Simulation summary

[WC] L12 Ni3Sn [Pm-3m]: density of states within about 0.2 eV of the Fermi level = 0.695 states/eV per atom, mean Fermi velocity = 1.468 10⁵ m/s
[r²SCAN] F₆InPt [#12] (remark: doubtful: the average over energy may be far from the value at the Fermi level itself, and can even change the other way): density of states within about 0.2 eV of the Fermi level = 0.625 states/eV per atom
[SCAN] HfMo₂Ta [#225]: density of states within about 0.2 eV of the Fermi level = 1.109 states/eV per atom, mean Fermi velocity = 5.549 10⁵ m/s
[r2SCAN-L] GeSiTi₂ [#65]: density of states within about 0.2 eV of the Fermi level = 0.570 states/eV per atom, mean Fermi velocity = 3.285 10⁵ m/s
[HSE06] MoNb₃Ru₄ [#123], lattice fixed to that of Nb₃W₄Mo: density of states within about 0.2 eV of the Fermi level = 0.988 states/eV per atom
[PBEsol] Ge₂MoSi₂Ti [#38], +2% [001] uniaxial strain, lateral dimensions fixed: density of states within about 0.2 eV of the Fermi level = 0.432 states/eV per atom, energy relative to the unstrained cell = 6.014 meV/atom, uniaxial stress, positive in tension = 6.541 GPa
[OFR2] YRhCuZn [F-43m]: density of states within about 0.2 eV of the Fermi level = 0.568 states/eV per atom, mean Fermi velocity = 5.596 10⁵ m/s
[HSE06] MnRh₂Sb [#225], lattice fixed to that of MnCo₂Sb: density of states within about 0.2 eV of the Fermi level = 0.318 states/eV per atom, spin polarisation near the Fermi level = -12.63 %, largest spin moment on one atom = 4.172 μB
[v2-sregTM] Cr₃Si [#223], -2.4% biaxial strain parallel to (110): density of states within about 0.2 eV of the Fermi level = 0.655 states/eV per atom
[TM] Pt₂RuZn [#119]: density of states within about 0.2 eV of the Fermi level = 0.947 states/eV per atom, mean Fermi velocity = 2.050 10⁵ m/s
[LDA] CN₃Zr₄ [#10]: density of states within about 0.2 eV of the Fermi level = 0.297 states/eV per atom
[HSE03] GeSiTa [#43]: density of states within about 0.2 eV of the Fermi level = 0.220 states/eV per atom
[HSE06] GaSbV₆ [#200]: density of states within about 0.2 eV of the Fermi level = 0.935 states/eV per atom
[revTPSS] MoAgNi2 [Pmm2], on the lattice of MoRuNi2: density of states within about 0.2 eV of the Fermi level = 1.113 states/eV per atom, mean Fermi velocity = 2.245 10⁵ m/s
[HSE06] YZn₃ [#221]: density of states within about 0.2 eV of the Fermi level = 0.661 states/eV per atom, mean Fermi velocity = 5.874 10⁵ m/s
[LDA] L12 Al₃Ti [#221], +1% [110] uniaxial strain: density of states within about 0.2 eV of the Fermi level = 0.582 states/eV per atom, mean Fermi velocity = 5.214 10⁵ m/s, energy relative to the unstrained cell = 0.938 meV/atom, uniaxial stress, positive in tension = 1.964 GPa
[PBEsol] Co₃NPt [#221]: density of states within about 0.2 eV of the Fermi level = 1.022 states/eV per atom, spin polarisation near the Fermi level = -63.70 %, largest spin moment on one atom = 1.484 μB
[AM05] CrB-type GeY, -3.6% [100] uniaxial strain: density of states within about 0.2 eV of the Fermi level = 0.558 states/eV per atom, mean Fermi velocity = 4.229 10⁵ m/s, uniaxial stress, positive in tension = -4.315 GPa
[r²SCAN] CrIrTa₂ [#123], -3.6% biaxial strain parallel to (001): density of states within about 0.2 eV of the Fermi level = 0.566 states/eV per atom, mean Fermi velocity = 3.673 10⁵ m/s, energy relative to the unstrained cell = 31.25 meV/atom, mean in-plane stress, positive in tension = -10.15 GPa
[LDA] AgRh₃ [#65], lattice fixed to that of Pd₃Ag: density of states within about 0.2 eV of the Fermi level = 1.798 states/eV per atom, mean Fermi velocity = 2.938 10⁵ m/s
[HSE06] L12 Pd₃V, +2.25% [111] uniaxial strain, lateral dimensions fixed (remark: not the ground state): density of states within about 0.2 eV of the Fermi level = 0.709 states/eV per atom, spin polarisation near the Fermi level = 31.48 %, largest spin moment on one atom = 2.253 μB
[r²SCAN] Hf2AlC MAX phase [P63/mmc]: density of states within about 0.2 eV of the Fermi level = 0.283 states/eV per atom
[r²SCAN] PtZnZr [#189]: density of states within about 0.2 eV of the Fermi level = 0.591 states/eV per atom, shear modulus (Hill average) = 54.35 GPa, Young's modulus (Hill average) = 146.5 GPa, elastic constant C11 = 239.8 GPa, elastic constant C12 = 130.6 GPa, elastic constant C13 = 134.0 GPa
[r²SCAN] HfN₄Nb₃ [#47], lattice fixed to that of HfZr₃N₄: density of states within about 0.2 eV of the Fermi level = 0.497 states/eV per atom
[HSE06] AuBaGe₂In [#119], lattice fixed to that of BaAuAgGe₂: density of states within about 0.2 eV of the Fermi level = 0.193 states/eV per atom
[OFR2] IrMo₃Pt₂ [#123]: density of states within about 0.2 eV of the Fermi level = 0.776 states/eV per atom
[r²SCAN] Pd2Ni [I4/mmm], +3% uniaxial strain along [001], other dimensions held: density of states within about 0.2 eV of the Fermi level = 0.930 states/eV per atom, mean Fermi velocity = 3.909 10⁵ m/s, spin polarisation near the Fermi level = -71.13 %, largest spin moment on one atom = 1.076 μB, energy relative to the unstrained cell = 8.686 meV/atom, uniaxial stress, positive in tension = 6.397 GPa
[LDA] RuCuAl2 [Fm-3m]: density of states within about 0.2 eV of the Fermi level = 0.385 states/eV per atom, mean Fermi velocity = 7.082 10⁵ m/s, shear modulus (Hill average) = 57.92 GPa, Young's modulus (Hill average) = 157.4 GPa, elastic constant C11 = 213.0 GPa, elastic constant C12 = 173.0 GPa
[rVV10] PtS₂Te₂Ti [#156], lattice fixed to that of SnPtS₂Te₂: density of states within about 0.2 eV of the Fermi level = 0.796 states/eV per atom
[HSE06] SnCSi [Imm2], +2.4% biaxial strain in the (001) plane: density of states within about 0.2 eV of the Fermi level = 0.090 states/eV per atom, energy relative to the unstrained cell = 10.36 meV/atom, mean in-plane stress, positive in tension = 3.947 GPa
[HSE06] Ge₄MoNb [#12]: density of states within about 0.2 eV of the Fermi level = 0.248 states/eV per atom
[r2SCAN+SOC] HgSnSr [#186], -2% [0001] uniaxial strain: density of states within about 0.2 eV of the Fermi level = 0.112 states/eV per atom, energy relative to the unstrained cell = 0.542 meV/atom, uniaxial stress, positive in tension = -0.333 GPa